First-principles data

Within transition-state theory on rev-vdW-DF2//r2SCAN+rVV10, (1-ethyl-1,4-cyclohexadiene)(ethylbenzene)ruthenium adsorbed on bare amorphous HfO2 (1.19 nm² cell, gas at 10 Pa) (remark: this method missed its lab check on desorption; one patch of a glass that a learned potential made) is found to have a log10 θeq of the intact molecule at 250 °C, neglecting reactions of -1.9.

Trihydrido(trimethylamine)aluminium adsorbed on a full inhibitor layer of (dimethylamino)trimethylsilane (bound by SiMe3(NMe2) + H* → SiC3H9* + C2H7N; 2.8 per nm²) on a-SiO2 slab with 4.1 surface OH per nm² (1.45 nm² cell, gas at 10 Pa) was studied in transition-state theory on optB88-vdW//r2SCAN+rVV10 (remark: not checked against measurements; one patch of a glass that a learned potential made; the slab has a lower form; with estimated vibrations), where its log10 θeq of the intact molecule at 250 °C, neglecting reactions equals -7.3.

Within transition-state theory on optB88-vdW//r2SCAN+rVV10, (cyclopentadienyl)tris(dimethylamido)zirconium adsorbed on a full inhibitor layer of aniline (bound by aniline → C6H6N* + ½ H2; 2.7 per nm²), less one molecule per cell, on clean tungsten (110) surface (1.48 nm² cell, gas at 10 Pa) (remark: not checked against measurements; with estimated vibrations) is found to have a log10 θeq of the intact molecule at 250 °C, neglecting reactions of -5.5.

Tetrakis(tert-butoxo)hafnium adsorbed on amorphous Si3N4 with 4.3 F and 4.3 NH per nm² (1.16 nm² cell, gas at 10 Pa) was studied in transition-state theory on HSE06-D3(BJ)//r2SCAN+rVV10 (remark: not checked against measurements; crowded by its periodic images; one patch of a glass that a learned potential made; the slab has a lower form), where its log10 θeq of the intact molecule at 250 °C, neglecting reactions equals -4.3.

Bis(acetylacetonato)dioxomolybdenum adsorbed on a full inhibitor layer of acetylacetone (enol) (bound by Hacac + OH* → C5H7O2* + H2O; 3.6 per nm²), less one molecule per cell, on a-Al2O3 slab with 7.2 surface OH per nm² (1.11 nm² cell, gas at 10 Pa) was studied in transition-state theory on optB88-vdW//r2SCAN+rVV10 (remark: not checked against measurements; crowded by its periodic images; one patch of a glass that a learned potential made; the slab has a lower form; with estimated vibrations), where its log10 θeq of the intact molecule at 250 °C, neglecting reactions equals -2.2.

HfCl4 adsorbed on a full inhibitor layer of CF3C2H4SH (bound by CF3C2H4SH → C3H4SF3* + ½ H2; 6.1 per nm²), less one molecule per cell, on bare Cu(111) (1.48 nm² cell, gas at 10 Pa) was studied in transition-state theory on r2SCAN+rVV10 (remark: not checked against measurements; the reference layer relaxed to a lower form; with estimated vibrations), where its log10 θeq of the intact molecule at 250 °C, neglecting reactions equals -9.2.

(ethylcyclopentadienyl)(pyrrolyl)ruthenium adsorbed on bare TiN(100) (1.16 nm² cell, gas at 10 Pa) was studied in transition-state theory on optB88-vdW//r2SCAN+rVV10 (remark: not checked against measurements; a lower, reacted state exists), where its log10 θeq of the intact molecule at 250 °C, neglecting reactions equals 0.0.

Tetrakis(dimethylamido)hafnium adsorbed on a full inhibitor layer of aniline (bound by aniline → C6H6N* + ½ H2; 3.3 per nm²) on clean ruthenium (10-10) surface (0.92 nm² cell, gas at 10 Pa) was studied in transition-state theory on rev-vdW-DF2//r2SCAN+rVV10 (remark: not checked against measurements; crowded by its periodic images; its electronic state is in doubt; r2SCAN+rVV10's magnetism here may be an artefact; with estimated vibrations), where its log10 θeq of the intact molecule at 250 °C, neglecting reactions equals -7.7.